r2SCAN gives the (101) orthorhombic Gd1 P1 S1 surface (space group Pnma) (terminated by Gd over Gd and S, from the bulk band edges) an E_vac − E_VBM of 4.06 eV.
r²SCAN+rVV10 with HSE06 band edges gives F replacing S (FS) in cubic Ag3 S4 Ta1 (space group P4̄3m) a number of singly occupied orbitals in the +1 charge state of 0.00, a number of singly occupied orbitals in the 0 charge state of 1 and a number of singly occupied orbitals in the -1 charge state of 0.00.
r²SCAN+U predicts that the (11-20) surface of rhombohedral FeF3 (space group R-3c) (ending in 2 F over F) has a perpendicular relaxation of the outermost fluorine atoms away from the slab's central plane of 0.37 Å.
r2SCAN gives the (110) surface of CeOs4B4 (space group P42/n) (ending in half a plane of Ce over B) a surface energy σ of 2.41 J m-2.
r2SCAN gives pyrite-type RhS₂ a magnetic moment of 0.00 μB per atom.
r²SCAN+rVV10 with HSE06 band edges gives Si replacing Ga (SiGa) in rhombohedral Ga4 Hg1 Sb4 Te1 (space group R3m) (on the 3a site, fractional coordinates 0, 0, 0.4) an E(1+/0) - E_VBM of 0.57 eV and an E_CBM - E(1+/0) of 0.00 eV.
r2SCAN gives the (110) tetragonal Al2 O1 Si1 surface (space group I4̄2d) (terminated by Al over SiO) a surface energy σ of 0.74 J m-2.
r2SCAN predicts that the (110) tetragonal Al8 Cr4 Lu1 surface (space group I4/mmm) (terminated by half a plane of Cr over 2 Al) has a perpendicular relaxation of the outermost chromium atoms away from the slab's central plane of -0.10 Å.
r²SCAN+rVV10 with HSE06 band edges predicts that S on Al's site in AlPS4 (space group P-42c) has a number of singly occupied orbitals in the +1 charge state of 0.00, a number of singly occupied orbitals in the 0 charge state of 1 and a number of singly occupied orbitals in the -1 charge state of 0.00.
r2SCAN gives the (010) orthorhombic Ir1 Tm3 surface (space group Pnma) (terminated by Tm over TmIr) a direction-averaged surface stress (tensile positive) of 1.2 N/m.
r2SCAN predicts that Sb migration by the interstitial mechanism in MgO (space group Fm-3m) (rock-salt, charge +5) (remark: 1 of the search's elastic bands or relaxations gave no result, which could hide a lower path; In r2SCAN another form that isn't compact lies up to 0.5 eV below the one that the barrier counts from) has a migration barrier for 3D diffusion of 3.92 eV.
r2SCAN gives a neutral N vacancy (VN) in cubic N1 W1 (space group Pm3̄m) (N-rich growth conditions) a formation enthalpy of 3.13 eV.
r2SCAN predicts that a neutral Al vacancy (VAl) in trigonal Al2 Mg1 Si2 (space group P3̄m1) (Al-rich growth conditions) has a formation energy before relaxation of 1.91 eV.
r2SCAN predicts that the dilute limit of Nb doping in L12-ordered CoPt₃ (remark: it replaces Co) has a heat of solution ΔH_sol at the solubility limit of 0.38 eV and a volume change of 5.3 Å³ per solute atom.
HSE06 gives the (001) tetragonal LaOCl surface (space group P4/nmm) (terminated by Cl over La, from the bulk band edges) an E_vac − E_VBM of 8.08 eV.
HSE06 gives the (0001) surface of TlDyTe2 (space group R-3m) (ending in half a plane of Tl over Te, from the bulk band edges) (remark: 4f levels left out) an E_vac − E_VBM of 3.32 eV.
r²SCAN+U predicts that LaMn7O12 (space group C2/m) has a mean atomic volume of 10.5 Å3/atom.
r2SCAN predicts that the (001) surface of RbVO2(SeO4)·3H2O (space group P21) (ending in O over H, from the bulk band edges) has an E_vac − E_VBM of 7.53 eV.
r²SCAN+U gives the (100) surface of Sr2Mn3(HPO4)2(PO4)2 (space group P21/c) (ending in O over Sr, from the bulk band edges) an E_vac − E_VBM of 5.51 eV.
r²SCAN+rVV10 gives a neutral Bi vacancy in BaZnBi2 (space group I4/mmm) (site 4c at 0 0.5 0, Bi-rich) a formation enthalpy of 1.06 eV.
r2SCAN predicts that the (001) surface of HfRhCu2 (space group I4/mmm) (ending in 2 Cu over HfRh) has a vacuum work function of 4.25 eV.
r²SCAN+rVV10 with HSE06 band edges predicts that a P self-interstitial (Pᵢ) in monoclinic Ba3 In2 P4 (space group C2/c) (at the allowed chemical potentials that minimize its formation energy) has a formation energy in the -1 charge state with the Fermi level at the valence band maximum of 1.74 eV.
r²SCAN with HSE06 band edges gives C replacing O (CO) in beta-Zn₂P₂O₇ (space group C2/m) (2c site (0, 0, 0.5)) a number of singly occupied orbitals in the +2 charge state of 0.00, a number of singly occupied orbitals in the +1 charge state of 1, a number of singly occupied orbitals in the 0 charge state of 0.00, a number of singly occupied orbitals in the -1 charge state of 1 and a number of singly occupied orbitals in the -2 charge state of 0.00.
r2SCAN predicts that the (110) cubic Ge1 In4 S4 surface (space group Pa3̄) (terminated by half a plane of In₂Ge₂S₂ over In) has a perpendicular relaxation of the outermost sulfur atoms away from the slab's central plane of 0.29 Å, a perpendicular relaxation of the outermost indium atoms away from the slab's central plane of -1.48 Å and a perpendicular relaxation of the outermost germanium atoms away from the slab's central plane of -0.62 Å.
r²SCAN with HSE06 band edges gives N replacing O (NO) in rhombohedral ordered Ba₀.₅Sr₀.₅O (space group R3̄m) a number of singly occupied orbitals in the +3 charge state of 0.00, a number of singly occupied orbitals in the +2 charge state of 1, a number of singly occupied orbitals in the +1 charge state of 2, a number of singly occupied orbitals in the 0 charge state of 1 and a number of singly occupied orbitals in the -1 charge state of 0.00.
r2SCAN gives the (110) tetragonal Al1 B2 Rh5 Sc2 surface (space group P4/mbm) (terminated by half a plane of Al over ScRh₂) a perpendicular relaxation of the outermost aluminum atoms away from the slab's central plane of -0.22 Å.
r²SCAN+rVV10 gives the (10-14) surface of SrZrAs2 (space group R-3m) (ending in As over SrZr) a direction-averaged surface stress (tensile positive) of 1.0 N/m.
r2SCAN gives a single Au ↔ Ba site swap in orthorhombic Au1 Ba1 (space group Pnma) (charge: 0) a close anti-site pair energy of 3.71 eV.
r2SCAN predicts that the (001) monoclinic Al7 Mg5 O16 surface (space group P2/m) (terminated by Mg over 2 O and MgAl) has a vacuum work function of 5.44 eV.
r²SCAN+rVV10 with HSE06 band edges gives a S-on-W antisite (SW) in trigonal S1 Se1 W1 (space group P3̄m1) an E(0/1-) - E_VBM of 0.76 eV, an E_CBM - E(0/1-) of 0.63 eV, an E(1-/2-) - E_VBM of 1.34 eV and an E_CBM - E(1-/2-) of 0.05 eV.
DD-RSH-CAM predicts that O replacing N (ON) in rhombohedral Al2 C3 N6 (space group R3̄c) (remark: further charges may be stable) has an E(1+/0) - E_VBM of 3.76 eV, an E_CBM - E(1+/0) of 1.79 eV, an E(0/1-) - E_VBM of 3.81 eV and an E_CBM - E(0/1-) of 1.74 eV.
r²SCAN+rVV10 with HSE06 band edges predicts that N replacing Te (NTe) in rhombohedral As1 Sb1 Se2 Te1 (space group R3m) has an E(0/1-) - E_VBM of 0.00 eV and an E_CBM - E(0/1-) of 0.48 eV.